With r²SCAN+D3(BJ), we obtain for Ca3Lu4O9 (space group R3) a heat of formation of -3.58 eV atom⁻¹.
Calculations on monoclinic AgBi₂S₃Cl (space group P2₁/m, No. 11) with PBEsol+D3(BJ) (remark: doubtful: it includes the strain energy of another functional's geometry) yield a heat of formation of -0.56 eV atom⁻¹.
Calculations on orthorhombic La₂Ir₂Ni (space group Immm, No. 71) with r²SCAN+rVV10 yield a heat of formation of -0.59 eV atom⁻¹.
Calculations on monoclinic ordered Al₀.₅Ga₀.₅GeSe (space group P2/m, No. 10) with PBEsol+D3(BJ) (remark: doubtful: it includes the strain energy of another functional's geometry) yield a heat of formation of -0.37 eV atom⁻¹.
With N12, we obtain for tetragonal AgCuAl₂Te₄ (space group I4̄2m, No. 121) (remark: doubtful: it includes the strain energy of another functional's geometry) a heat of formation of -0.23 eV atom⁻¹.
Calculations on Ti2Nb3Ru5 (space group C2/m) with HSE (remark: doubtful: it includes the strain energy of another functional's geometry) yield a heat of formation of -0.61 eV atom⁻¹.
Calculations on monoclinic TiSn₂TaS₈ (space group P2/m, No. 10) with r²SCAN+D3(BJ) yield a heat of formation of -0.96 eV atom⁻¹.
With PET-MAD-S 1.6 (machine-learned potential), we obtain for monoclinic Ca₂C₂At (space group C2/c, No. 15) a heat of formation of -0.71 eV atom⁻¹.
Calculations on hexagonal CoAl₆Ge₂ (space group P6̄2m, No. 189) with r²SCAN+rVV10 (remark: doubtful: it includes the strain energy of another functional's geometry) yield a heat of formation of -0.12 eV atom⁻¹.
Calculations on orthorhombic B₃P₂N (space group Cmcm, No. 63) with LDA (remark: doubtful: it includes the strain energy of another functional's geometry) yield a heat of formation of -0.34 eV atom⁻¹.
Calculations on MoNi2Cu (space group P4/mmm) with LDA (remark: doubtful: it includes the strain energy of another functional's geometry) yield a heat of formation of 0.00 eV atom⁻¹.
Calculations on LiH3O2 (space group C2/m) with r²SCAN+D3(BJ) yield a heat of formation of -1.41 eV atom⁻¹. Experiment gives it a formation enthalpy of -791 kJ/mol (monoclinic).